Calculated properties

| crystal | symmetry | case | theory | result |
|---|---|---|---|---|
| monoclinic VPtTe4 | C2/m | -2.25% uniaxial strain along [001] | LDA | magnetization M 0.22 Bohr magnetons per atom |
| trigonal In3GaAl2N6 | P3m1 | - | r2SCAN | mean atomic volume 13.1 Å³ per atom |